* Hg$_2$ZnCd$_3$S$_2$Se$_4$ [P1, #1]: SG4 (remark: doubtful: the gap is so narrow that the bands may be inverted) electron band mass 0.03 m_e
* Sr$_3$In$_4$Al$_2$(010) surface [C2/m, #12], 9.7 Å thick film: r2SCAN+D3(BJ)-ATM surface energy σ 0.90 J m-2
* PtAg$_3$(010) surface [C2/m, #12], 8.5 Å thick film: HSE (remark: doubtful: it includes the strain energy of another functional's geometry) surface energy σ 1.09 J m-2
* W$_3$VS$_6$Se$_2$ [Imm2, #44], neutral S-on-Se antisite defect (S$_{Se}$), supercell size: 24 atoms: DFT-LDA DOS within ~0.4 eV of E$_F$ 0.303 states/eV per atom
* BaAuGe [P2$_1$3, #198], Pt-on-Au substitution (PtAu), 25% Pt doping: GGA-PBEsol DOS within ~0.4 eV of E$_F$ 0.475 states/eV per atom
* Mg$_2$La$_3$In(101) surface [P4/mmm, #123], 14.8 Å thick film: MS-B86bl (remark: doubtful: it includes the strain energy of another functional's geometry) surface energy σ 0.85 J m-2
* MgAl$_2$Se$_4$ [R-3m, #166], nanosheet, 1 layer thick: r2SCAN+D4 IP 5.17 eV
* Ba$_2$SiO$_2$S$_2$(010) surface [P2$_1$/m, #11], 6.1 Å thick film: MS-PBEl EA 1.04 eV
* LaHf$_2$Pd$_9$ [P4/mmm, #123], Au-on-Pd substitution (AuPd) (site 1 of 4), site fraction 1/18: OFR2 DOS within ~0.4 eV of E$_F$ 0.113 states/eV per atom
* CoIn$_6$Bi$_2$(10-10) surface [P-62m, #189], 13.8 Å thick film: r²SCAN E$_{vac}$ − E$_F$ 4.29 eV
* double perovskite LiLa$_2$SbO$_6$(010) surface, 5.7 Å thick film: HSE calculated smallest valence-to-conduction band gap at the same k-point 3.999 eV
* Ga$_3$AlIn$_2$Sb$_3$As$_3$ [P1, #1]: HSE calculated energy gap 0.47 eV
* Mg$_2$AuZn$_3$ [R-3m, #166]: HSE DOS within ~0.4 eV of E$_F$ 0.213 states/eV per atom
* Ag2GaGeTe4 [I-4], Zn substituting for Ga, 1 in 4: GGA-PBEsol substitution energy -0.32 eV
* LaLuO$_3$(10-11) surface [R-3, #148], 9.6 Å thick film: r²SCAN EA 0.84 eV
* Sr$_2$MnCu$_3$As$_4$ [P-4m2, #115], Sb-on-As substitution (SbAs) (site 2 of 3), site fraction 1/16: GGA-PBEsol (remark: not the ground state) DOS within ~0.4 eV of E$_F$ 0.356 states/eV per atom, spin polarization near the Fermi level -20.19 %, net spin magnetic moment per cell 17.65 μB, max. atomic spin moment m$_s$ 3.716 μB